DFT results

compound	system	functional	remark	binding energy Eb of the hafnium 4f7/2 level with respect to the vacuum level of the surface without adsorbates (calibrated to one measured line) [eV]
hydroxyl-covered m-HfO₂(-111) with terminal OH at 2.3/nm², bridging OH at 2.3/nm² and H₂O at 2.3/nm²	surface Hf atom (bonded to 6 O, and to N of the adsorbate; 1.9 Å below the adsorbate-free surface's top heavy atom) beside the adsorbed product of the step O-H* + Sn(NMe2)4 → O-Sn(NMe2)3* + HNMe2, at a coverage of 0.76/nm²	HSE06 ΔSCF on r²SCAN+rVV10 geometries	its lab check passed, but had no case like this; its calibration, in a metal, may not carry over; the product may have lower forms; less sure for a transition metal in a compound	20.95